DFT results

| Crystal | Symmetry | System | Theory | Remark | Change in the work function from the clean surface's [eV] |
|---|---|---|---|---|---|
| Rh | Fm-3m | solute Mo on the (111) surface, unreconstructed, with the B step (close-packed, with a triangular microfacet), on the vicinal (332) surface with terraces 12.3 Å wide, one Mo per 8.0 Å of step, with Mo in place of a top-layer Rh atom in the terrace's middle | DFT-PBEsol | converged only to about 0.04 eV | 0.08 |